Ti3Sn7O20 (space group Cmmm, no. 65) by r2SCAN with the gap of HSE06, with independent particles => maximum principal index of refraction at λ = 633 nm 2.22
ilmenite-type MgSnO3 (space group R-3) by r2SCAN with the gap of HSE06, with independent particles => maximum principal index of refraction at λ = 633 nm 1.88